optB88-vdW run on cubic SrP6 (space group Pm-3m, cubic) finished: electronic density of states near the Fermi level (within about 0.2 eV) = 0.411 states/eV per atom
r2SCAN+rVV10 run on rhombohedral LuMoN2 (space group R-3m, rhombohedral) finished: electronic density of states near the Fermi level (within about 0.2 eV) = 0.383 states/eV per atom, Fermi-surface average of v_F = 4.569 10⁵ m/s
optB88-vdW run on GeGa2Te4 (space group R-3m) finished: electronic density of states near the Fermi level (within about 0.2 eV) = 0.336 states/eV per atom
DFT-r2SCAN run on ZrVSi (space group P-62m) finished: electronic density of states near the Fermi level (within about 0.2 eV) = 0.896 states/eV per atom, degree of spin polarisation around E_F = 1.33 %, largest on-site spin moment = 1.556 μB
DFT-PBEsol run on cubic VCd3 (space group Pm-3m, cubic) finished: electronic density of states near the Fermi level (within about 0.2 eV) = 1.010 states/eV per atom, Fermi-surface average of v_F = 3.042 10⁵ m/s, degree of spin polarisation around E_F = 26.85 %, arithmetic mean of the Voigt and Reuss shear moduli = 23.86 GPa, aggregate Young's modulus Y (VRH) = 63.54 GPa, single-crystal elastic constant C11 = 71.99 GPa
AM05 run on tetragonal TiNiCo2 (space group P4/mmm, tetragonal), pressure: 7.5 GPa finished: electronic density of states near the Fermi level (within about 0.2 eV) = 1.030 states/eV per atom, Fermi-surface average of v_F = 2.303 10⁵ m/s, degree of spin polarisation around E_F = -33.42 %, largest on-site spin moment = 0.791 μB
BLYP run on tetragonal Mo2Co (space group I4/mcm, tetragonal), uniaxially strained by -2.25% along [110] finished: electronic density of states near the Fermi level (within about 0.2 eV) = 1.125 states/eV per atom
rMS-RPBEl run on rhombohedral Sn3Zn2SeTe4 (space group R3m, rhombohedral) finished: electronic density of states near the Fermi level (within about 0.2 eV) = 0.153 states/eV per atom
DFT-HSE06 run on W3Pd2 (space group I4/mmm) finished: electronic density of states near the Fermi level (within about 0.2 eV) = 0.569 states/eV per atom
DFT-HSE06 run on YIr2P2 (space group P4/nmm) finished: electronic density of states near the Fermi level (within about 0.2 eV) = 0.256 states/eV per atom
DFT (LDA) run on tetragonal Pd8Ag (space group I4/mmm, tetragonal), +3.6% equibiaxial strain in (001) finished: electronic density of states near the Fermi level (within about 0.2 eV) = 1.861 states/eV per atom
optB88-vdW run on CdGaPTe (space group R3m) finished: electronic density of states near the Fermi level (within about 0.2 eV) = 0.086 states/eV per atom
DFT-r2SCAN run on tetragonal TiCo5Al4 (space group P4/mmm, tetragonal) (remark: doubtful) finished: electronic density of states near the Fermi level (within about 0.2 eV) = 0.371 states/eV per atom, degree of spin polarisation around E_F = 15.33 %, largest on-site spin moment = 0.634 μB
DFT-r2SCAN run on tetragonal NbSn2 (space group I4/mmm, tetragonal) finished: electronic density of states near the Fermi level (within about 0.2 eV) = 0.365 states/eV per atom, Fermi-surface average of v_F = 6.247 10⁵ m/s, relative energy vs. the Fddd polymorph = 61.10 meV per atom
DFT-r2SCAN run on trigonal NbGe2O6 (space group P-31m, trigonal) finished: electronic density of states near the Fermi level (within about 0.2 eV) = 0.378 states/eV per atom
r2SCAN+SOC run on Ti4MoGeSi2 (space group Imm2) finished: electronic density of states near the Fermi level (within about 0.2 eV) = 0.583 states/eV per atom
DFT-r2SCAN run on Tl4SSe (space group C2/m) finished: electronic density of states near the Fermi level (within about 0.2 eV) = 0.057 states/eV per atom
DFT-HSE06 run on ScFeC2 (space group Amm2), on the lattice of ErFeC2 finished: electronic density of states near the Fermi level (within about 0.2 eV) = 0.247 states/eV per atom, degree of spin polarisation around E_F = -28.00 %, largest on-site spin moment = 2.439 μB
DFT-HSE06 run on orthorhombic PdPtNi4B2 (space group Amm2, orthorhombic), -0.8% equibiaxial strain in (001) (remark: doubtful: it relaxed to a cell whose proportions differ from the given one's by over 8%) finished: electronic density of states near the Fermi level (within about 0.2 eV) = 0.316 states/eV per atom, strain energy E_s = 1.109 meV per atom, average in-plane stress (tensile positive) = -2.213 GPa
GAM run on Ti3Co2RuSi3 (space group Cm) finished: electronic density of states near the Fermi level (within about 0.2 eV) = 0.711 states/eV per atom
WC run on Ag4Au5Zn (space group P2/m), +0.5% uniaxial strain along [100] finished: electronic density of states near the Fermi level (within about 0.2 eV) = 0.271 states/eV per atom
DFT-HSE06 run on tetragonal FeCu3 (space group I4/mmm, tetragonal) finished: electronic density of states near the Fermi level (within about 0.2 eV) = 0.194 states/eV per atom, degree of spin polarisation around E_F = 20.64 %, largest on-site spin moment = 3.483 μB
DFT-PBEsol run on hexagonal Nb4Al3 (space group P6/mmm, hexagonal) finished: electronic density of states near the Fermi level (within about 0.2 eV) = 0.948 states/eV per atom
rMGGAC run on Pt3AgCu2Al2 (space group Pmmm) finished: electronic density of states near the Fermi level (within about 0.2 eV) = 0.226 states/eV per atom
rev-vdW-DF2 run on rhombohedral Al2B3N3As2 (space group R3m, rhombohedral) finished: electronic density of states near the Fermi level (within about 0.2 eV) = 0.128 states/eV per atom
DFT-HSE06 run on tetragonal Y4Ni3Pt (space group P4/mmm, tetragonal), at the lattice parameters of Y4Rh3Pt finished: electronic density of states near the Fermi level (within about 0.2 eV) = 0.414 states/eV per atom
r2SCAN-L run on tetragonal V5CoGe2 (space group P-4m2, tetragonal) finished: electronic density of states near the Fermi level (within about 0.2 eV) = 0.801 states/eV per atom
DFT-r2SCAN run on NbCoNi2Si5 (space group Imm2) finished: electronic density of states near the Fermi level (within about 0.2 eV) = 0.286 states/eV per atom
DFT-r2SCAN run on tetragonal BaCeMn2O6 (space group P4/mmm, tetragonal) finished: electronic density of states near the Fermi level (within about 0.2 eV) = 0.539 states/eV per atom, degree of spin polarisation around E_F = 100 %, largest on-site spin moment = 3.099 μB
MS-B86bl run on orthorhombic PtSi4 (space group Ccce, orthorhombic) finished: electronic density of states near the Fermi level (within about 0.2 eV) = 0.090 states/eV per atom
DFT-HSE06 run on orthorhombic Hf4TiMo (space group Amm2, orthorhombic) finished: electronic density of states near the Fermi level (within about 0.2 eV) = 0.746 states/eV per atom
HISS run on monoclinic Sc4SbTe4 (space group C2/m, monoclinic) finished: electronic density of states near the Fermi level (within about 0.2 eV) = 0.247 states/eV per atom